formula & space group & system & functional & remark & result & experimental value \\
\hline
PbGe$_{2}$ & P$\bar{3}$m1 & - & LAK & - & density of states within about 0.2 eV of the Fermi level 0.136 states/eV per atom & - \\
lead zirconium oxide & Amm2 & ε_[010] = +1.5%, uniaxial & HSE06@PBE & - & computed smallest direct gap 3.956 eV & - \\
Li2AgHF2 & P-3m1 & -2.25% biaxial strain in the (0001) plane & SevenNet-l3i5 (machine-learned potential) & - & volume 10 Å³/atom & - \\
WCrSi$_{4}$ & Cmmm & (001) in-plane biaxial strain of +0.8% & r²SCAN & - & density of states within about 0.2 eV of the Fermi level 0.076 states/eV per atom & - \\
CrMnV$_{2}$O$_{8}$ & C2/m & - & MACE-MPA-0 (machine-learned potential) & - & volume 13 Å³/atom & - \\
ordered W$_{0.75}$Mo$_{0.25}$Se$_{2}$ & Pmm2 & (010) in-plane biaxial strain of +1.5% & PBE+D3(BJ) & - & longest distance from Se to its first shell of neighbours 2.543 Å; strain normal to the (010) plane -0.569 % & - \\
Hf2TiSnO8 & Immm & +1.5% uniaxial strain along [010] & SevenNet-l3i5 (machine-learned potential) & - & energy relative to the unstrained cell 2.601 meV/atom; uniaxial stress, positive in tension 4.545 GPa & - \\
ordered Si$_{0.5}$Ge$_{0.5}$ & P$\bar{6}$m2 & ε_[11$\bar{2}$0] = +1.6%, uniaxial & GFN1-xTB (tight binding) & - & computed band gap 0.0 eV & Si0.5Ge0.5 (alloy, amorphous): optical gap 1.43 eV (film, hydrogenated a-Si,Ge:H, about 50 at.% Ge, magnetron sputtered, Tauc plot) \\
ScHO$_{2}$ & Cmc2$_{1}$ & - & LDA & doubtful: it includes the strain energy of another functional's geometry & formation energy -3.0 eV/atom & ScHO2 (orthorhombic): formation enthalpy -1093.3 kJ/mol, or -2.8328 eV/atom (298 K) \\
theta-Al2O3 & C2/m & -1% uniaxial strain along [001] & GGA-PBE & - & mean electron effective mass 0.37 m_e & - \\
NiCoPtAl$_{3}$ & P4mm & fixed RhCoPtAl$_{3}$ cell & vdW-DF2 & - & density of states within about 0.2 eV of the Fermi level 0.486 states/eV per atom; spin polarisation near the Fermi level -9.12 %; largest spin moment on one atom 0.606 μB & - \\
CrFe$_{3}$O$_{6}$ & R3 & (0001) plane strained biaxially by +2%, remaining dimensions unchanged & GGA-PBE & - & net magnetic moment 0.2 μB/atom & - \\
ordered Mg$_{0.5}$Zn$_{0.5}$O & P3m1 & - & GW (G₀W₀@PBE) & - & computed band gap 3.5 eV & Mg0.5Zn0.5O (alloy): band gap 4.5 eV (film, metastable solid solution) \\
ZnMn$_{3}$O$_{7}$ & R$\bar{3}$ & (0001) in-plane biaxial strain of +2% & MACE-MPA-0 (machine-learned potential) & - & volume 12 Å³/atom & - \\
ordered In$_{0.5}$Ga$_{0.5}$N & R3m & - & GGA-PBEsol & without LO-TO splitting & highest zone-center phonon frequency 647 cm-1 & - \\
cubic perovskite potassium nickel trifluoride & - & ε_[110] = -1.2%, uniaxial & mBJ & doubtful & hole mass (harmonic mean over directions) 8.820 m_e & - \\